Computed values

- Sc4SbS3 (P63/mmc), As substituting for Sb, 1 in 6: r2SCAN unit-cell parameter a 3.773 Å, c-axis length 24.97 Å, average distance from the dopant site to its 6 nearest neighbors 2.761 Å, relative change in volume per atom -0.670 %
- pyrite iridium(IV) oxide, Ti_Ir center, 1 in 16: r2SCAN unit-cell parameter a 4.880 Å, average distance from the dopant site to its 6 nearest neighbors 1.987 Å, relative change in volume per atom -0.069 %
- wurtzite boron monophosphide, Br_P center, 6.25% Br: r2SCAN (remark: doubtful: the cell's symmetry or starting geometry may have kept it from a lower structure) unit-cell parameter a 3.239 Å, c-axis length 5.306 Å, average distance from the dopant site to its 4 nearest neighbors 2.305 Å, relative change in volume per atom 2.972 %
- NaIrS2 (P-3m1): HSE06 unit-cell parameter a 3.625 Å, c-axis length 6.293 Å, density 6.477 g/cm^3, average nearest-neighbour interatomic distance 2.516 Å, min. internuclear distance 2.392 Å
- IrPt2CuAl8 (C222): r2SCAN unit-cell parameter a 5.248 Å, cell parameter along the b axis 8.389 Å, c-axis length 8.542 Å
- brownmillerite C2A, Be_Al center (4-fold site), 1 in 8: PBEsol unit-cell parameter a 14.20 Å, cell parameter along the b axis 5.416 Å, c-axis length 5.177 Å, average distance from the dopant site to its 4 nearest neighbors 1.692 Å, relative change in volume per atom -1.532 %
- wurtzite magnesium telluride, Sr_Mg center, 1 in 24: r2SCAN unit-cell parameter a 4.615 Å, c-axis length 7.453 Å, average distance from the dopant site to its 4 nearest neighbors 3.167 Å, relative change in volume per atom 1.657 %
- Ga5Al3N6P2 (Cm), B_Al center (site 3 of 3), 1 in 6: r2SCAN unit-cell parameter a 12.36 Å, cell parameter along the b axis 3.291 Å, c-axis length 11.40 Å, average distance from the dopant site to its 3 nearest neighbors 1.702 Å, relative change in volume per atom -2.756 %
- Zr2Ni2GaSb (I-42d): HSE06 unit-cell parameter a 5.984 Å, c-axis length 11.96 Å, density 7.622 g/cm^3, average nearest-neighbour interatomic distance 2.560 Å, average bond length from Zr to its 10 closest atoms 2.832 Å
- L12 NbRu3 (Pm-3m), Ag_Ru center, 1 in 24: r2SCAN unit-cell parameter a 3.879 Å, average distance from the dopant site to its 12 nearest neighbors 2.787 Å, relative change in volume per atom 0.548 %
- AcHO2 (P21), La_Ac center, 1 in 8: HSE06 unit-cell parameter a 4.462 Å, cell parameter along the b axis 4.071 Å, c-axis length 6.615 Å, average distance from the dopant site to its 10 nearest neighbors 2.693 Å, relative change in volume per atom -1.373 %
- Rb2GeCl3Br (Fmm2): HSE06 unit-cell parameter a 7.424 Å, cell parameter along the b axis 7.422 Å, c-axis length 17.03 Å, density 3.043 g/cm^3, average nearest-neighbour interatomic distance 2.867 Å, average bond length from Rb to its 9 closest atoms 3.608 Å
- Zr6AlTe2 (P31m), Se substituting for Te, 1 in 6: r2SCAN unit-cell parameter a 7.561 Å, c-axis length 3.968 Å, average distance from the dopant site to its 9 nearest neighbors 2.928 Å, relative change in volume per atom -1.369 %
- YbBO3 (R-3c), Al substituting for B, 1 in 8: r2SCAN unit-cell parameter a 4.908 Å, c-axis length 16.03 Å, average distance from the dopant site to its 3 nearest neighbors 1.762 Å, relative change in volume per atom -0.211 %
- Zr2MoCu, (110) film, about 7 Å thick: PBEsol unit-cell parameter a 4.725 Å, cell parameter along the b axis 6.239 Å, average nearest-neighbour interatomic distance 2.756 Å, z_max − z_min of the atomic positions 4.685 Å
- β-BaV2P4O14, Cd_V center, 1 in 4: PBEsol unit-cell parameter a 6.195 Å, cell parameter along the b axis 6.318 Å, c-axis length 7.959 Å, average distance from the dopant site to its 6 nearest neighbors 2.224 Å, relative change in volume per atom 2.499 %
- L12 Ni3Sn (Pm-3m), Na substituting for Sn, 1 in 8: PBEsol unit-cell parameter a 3.675 Å, average distance from the dopant site to its 12 nearest neighbors 2.621 Å, relative change in volume per atom -0.188 %
- Mg2In3GaO8 (R-3m): r2SCAN unit-cell parameter a 6.253 Å, c-axis length 15.11 Å
- Pd9In2Sb (P4/mmm), Zn_In center, 1 in 8: r2SCAN unit-cell parameter a 3.989 Å, c-axis length 12.02 Å, average distance from the dopant site to its 12 nearest neighbors 2.790 Å, relative change in volume per atom -0.708 %
- Sc6IrO12 (R-3): HSE06 unit-cell parameter a 9.226 Å, c-axis length 8.709 Å
- CuInSn2 (P4/mmm): r2SCAN unit-cell parameter a 3.214 Å, c-axis length 8.819 Å
- C15 NbCr2 (Fd-3m), Cu_Cr center, 1 in 16: r2SCAN unit-cell parameter a 6.912 Å, average distance from the dopant site to its 6 nearest neighbors 2.505 Å, relative change in volume per atom -0.127 %
- Ag6SnSb (P4/mmm), Pb_Sn center, 1 in 4: r2SCAN unit-cell parameter a 4.248 Å, c-axis length 8.536 Å, average distance from the dopant site to its 12 nearest neighbors 3.035 Å, relative change in volume per atom 0.743 %
- stannite copper cadmium tin sulphide (I-42m): r2SCAN unit-cell parameter a 5.584 Å, c-axis length 10.88 Å [experiment: a = 5.586 Å (tetragonal)]